Simulation summary

* BN (boron nitride) (P63/mmc), layered hexagonal polymorph, sheared along [-12-10] on (10-10) planes, other stresses relaxed: rev-vdW-DF2 (remark: past the first instability in r2SCAN+rVV10) τ_true at shear strain γ = 3.5% 11.9 GPa, τ_true at shear strain γ = 7% 23.6 GPa, τ_true at shear strain γ = 10.5% 35.0 GPa, τ_true at shear strain γ = 14% 45.8 GPa, τ_true at shear strain γ = 17.5% 56.1 GPa, τ_true at shear strain γ = 21% 65.1 GPa
* RuSi (Pm-3m), under a constant hydrostatic pressure of 4 GPa, in shear on (110) along [001], other stresses relaxed, stress and strain counted from the hydrostatic state: DFT-r2SCAN (remark: past the first instability in r2SCAN) τ_true at shear strain γ = 14% 13.9 GPa, τ_true at shear strain γ = 17.5% 16.4 GPa, τ_true at shear strain γ = 21% 17.8 GPa, τ_true at shear strain γ = 24.5% 18.4 GPa, τ_true at shear strain γ = 28% 18.6 GPa, τ_true at shear strain γ = 31.5% 18.5 GPa